| formula | space group | system | method | result | measured |
|---|---|---|---|---|---|
| YMgAl | P-62m | - | r2SCAN | ρ_calc 3.27 g/cc; ΔE vs. competing phases -18 meV/atom; atomisation energy per atom 3.51 eV atom⁻¹; density of states at the Fermi energy 0.16 per eV per atom | - |
| Zr9O2N4 | C2/m | - | PBEsol | ρ_calc 7.10 g/cc; ΔE vs. competing phases 35 meV/atom; density of states at the Fermi energy 0.46 per eV per atom | - |
| Sc2(CN2)3 | R-3c | - | r2SCAN | ρ_calc 2.35 g/cc; ΔE vs. competing phases -66 meV/atom; atomisation energy per atom 6.29 eV atom⁻¹ | - |
| Ag4TeSe5 | I4/m | - | r2SCAN+rVV10 | ρ_calc 7.38 g/cc; ΔE vs. competing phases 4 meV/atom; atomisation energy per atom 2.96 eV atom⁻¹; density of states at the Fermi energy 0.44 per eV per atom | - |
| InGe2Sb | I-42d | - | r2SCAN+rVV10 | ρ_calc 5.51 g/cc; ΔE vs. competing phases 177 meV/atom; atomisation energy per atom 3.31 eV atom⁻¹; density of states at the Fermi energy 0.01 per eV per atom | - |
| AuSbS | Pnma | - | r2SCAN+rVV10 | ρ_calc 7.52 g/cc; ΔE vs. competing phases 233 meV/atom; atomisation energy per atom 3.18 eV atom⁻¹; density of states at the Fermi energy 0.08 per eV per atom | - |
| HfZr3C4 | Pm-3m | - | PBEsol | ρ_calc 8.24 g/cc; ΔE vs. competing phases 3 meV/atom; density of states at the Fermi energy 0.15 per eV per atom | - |
| Ba2Ta6O15(TeO3)2 | C2/m | - | r2SCAN | ρ_calc 7.12 g/cc; ΔE vs. competing phases -8 meV/atom; atomisation energy per atom 6.57 eV atom⁻¹ | - |
| Ta4Ni2C | Fd-3m | - | r2SCAN | ρ_calc 14.47 g/cc; ΔE vs. competing phases -4 meV/atom; atomisation energy per atom 7.43 eV atom⁻¹; density of states at the Fermi energy 0.88 per eV per atom | - |
| LaPd3Se4 | Pm-3n | - | r2SCAN+rVV10 | ρ_calc 7.35 g/cc; ΔE vs. competing phases -1 meV/atom; atomisation energy per atom 4.53 eV atom⁻¹; density of states at the Fermi energy 0.41 per eV per atom | - |
| Cu2CdSiSeS3 | Cm | - | r2SCAN+rVV10 | ρ_calc 4.69 g/cc; ΔE vs. competing phases 12 meV/atom; atomisation energy per atom 3.87 eV atom⁻¹ | - |
| AgScTe2 | P-3m1 | - | r2SCAN+rVV10 | ρ_calc 6.48 g/cc; ΔE vs. competing phases 4 meV/atom; atomisation energy per atom 4.00 eV atom⁻¹ | - |
| CaGeN | P4/nmm | - | r2SCAN+rVV10 | ρ_calc 4.47 g/cc; ΔE vs. competing phases 26 meV/atom; atomisation energy per atom 4.53 eV atom⁻¹; density of states at the Fermi energy 0.17 per eV per atom | - |
| Ti3SnO8 | Immm | - | r2SCAN | ρ_calc 4.98 g/cc; ΔE vs. competing phases 37 meV/atom; atomisation energy per atom 6.26 eV atom⁻¹ | - |
| Zn3BeS4 | I-42m | - | r2SCAN | ρ_calc 3.81 g/cc; ΔE vs. competing phases 12 meV/atom; atomisation energy per atom 3.53 eV atom⁻¹ | - |
| Ba3ZnIn | Cmcm | - | r2SCAN+rVV10 | ρ_calc 4.78 g/cc; ΔE vs. competing phases 37 meV/atom; atomisation energy per atom 2.51 eV atom⁻¹; density of states at the Fermi energy 0.62 per eV per atom | - |
| CuGa3As2Te2 | P-4m2 | - | r2SCAN | ρ_calc 5.64 g/cc; ΔE vs. competing phases 16 meV/atom; atomisation energy per atom 3.22 eV atom⁻¹ | - |
| inverse spinel magnesium gallate | Imma | - | r2SCAN | ρ_calc 5.34 g/cc; ΔE vs. competing phases 5 meV/atom; atomisation energy per atom 5.04 eV atom⁻¹ | MgGa2O4 (spinel, Fd-3m): density = 5.298 g/cm³ (X-ray density) |
| cubic perovskite cesium calcium fluoride | Pm-3m | - | r2SCAN | ρ_calc 4.14 g/cc; ΔE vs. competing phases -11 meV/atom; atomisation energy per atom 4.82 eV atom⁻¹ | - |
| Mn5Ge | Amm2 | - | r2SCAN | ρ_calc 6.61 g/cc; ΔE vs. competing phases 57 meV/atom; atomisation energy per atom 3.39 eV atom⁻¹; density of states at the Fermi energy 0.55 per eV per atom | - |
| LaCuGa2 | Cmmm | - | r2SCAN | ρ_calc 6.96 g/cc; ΔE vs. competing phases 40 meV/atom; atomisation energy per atom 3.95 eV atom⁻¹; density of states at the Fermi energy 0.65 per eV per atom | - |
| Zr3NiN | Cmcm | - | r2SCAN | ρ_calc 7.12 g/cc; ΔE vs. competing phases -39 meV/atom; atomisation energy per atom 6.35 eV atom⁻¹; density of states at the Fermi energy 0.47 per eV per atom | - |
| Pr2AuP3 | Pnma | - | r2SCAN | ρ_calc 7.06 g/cc; ΔE vs. competing phases 35 meV/atom; density of states at the Fermi energy 0.09 per eV per atom | - |
| Sr2FeMoO6 | I4/m | - | r2SCAN+U | ρ_calc 5.71 g/cc; density of states at the Fermi energy 0.10 per eV per atom | density = 5714 kg/m³ (tetragonal double perovskite) |
| gamma′-Ni3Al | Pm-3m | - | r2SCAN+rVV10 | ρ_calc 7.76 g/cc; ΔE vs. competing phases -34 meV/atom; atomisation energy per atom 5.04 eV atom⁻¹; density of states at the Fermi energy 0.50 per eV per atom | density = 7.5 g/cm³, cohesive energy = 4.62 eV per atom (L1_2) |
| Ta36B24F | P4/m | no spin | r2SCAN | ρ_calc 14.76 g/cc; atomisation energy per atom 7.85 eV atom⁻¹; density of states at the Fermi energy 0.261 per eV per atom | - |
| Sr3HgV12O32 | C2/m | - | r2SCAN+U | ρ_calc 3.96 g/cc; ΔE vs. competing phases 19 meV/atom | - |
| Rh16Pt7Cu | Cm | - | r2SCAN | ρ_calc 15.09 g/cc; ΔE vs. competing phases 28 meV/atom; atomisation energy per atom 5.46 eV atom⁻¹; density of states at the Fermi energy 1.50 per eV per atom | - |
| Ta2NbSe2S4 | Cm | - | r2SCAN | ρ_calc 6.29 g/cc; ΔE vs. competing phases 10 meV/atom; atomisation energy per atom 5.48 eV atom⁻¹; density of states at the Fermi energy 0.17 per eV per atom | - |
| Zr3Sb | I-4 | - | r2SCAN | ρ_calc 7.08 g/cc; ΔE vs. competing phases -18 meV/atom; atomisation energy per atom 5.48 eV atom⁻¹; density of states at the Fermi energy 0.60 per eV per atom | - |
| Cd4ZnTe5 | R3m | - | r2SCAN+rVV10 | ρ_calc 5.75 g/cc; ΔE vs. competing phases 14 meV/atom; atomisation energy per atom 2.46 eV atom⁻¹ | - |
| NbRhGe | Pnma | - | r2SCAN | ρ_calc 9.66 g/cc; ΔE vs. competing phases -109 meV/atom; atomisation energy per atom 5.92 eV atom⁻¹; density of states at the Fermi energy 0.20 per eV per atom | - |